First-principles data

| crystal | space group | method | C46 [GPa] |
|---|---|---|---|
| Hf₄Mn₃Rh | P2/m | r2SCAN | -4.9 |